Simulation summary

Crystal	Symmetry	Method	Neel temperature [K]	Mean field temperature [K]	Curie Weiss temperature [K]	Magnon bandwidth [meV]	Fastest magnon speed [km/s]
C₁₄H₁₄CoN₈O₂	P2₁/c, No. 14	r2SCAN+rVV10	46	111	-111	19	12